Computed values

| compound | system | method | remark | local s spin magnetization inside the PAW sphere [electrons] | n_p↑ − n_p↓ within the atomic PAW sphere [electrons] |
|---|---|---|---|---|---|
| amorphous InGaZnO4 | O atom (neighbours Ga at 1.86 Å (which has 4 O), Zn at 1.98 Å (4 O), Zn at 2.01 Å (3 O); 3.25 Å from the defect) at an O vacancy (charge +1; the missing O was bonded to 2 Ga and 2 Zn; nearest metals Ga at 1.6 Å, Zn at 1.9 Å, Zn at 2.4 Å, Ga at 2.4 Å and Zn at 3.5 Å) | r2SCAN | a learned potential made the glass; this form is never the stable one in HSE06 | 0.005 | 0.048 |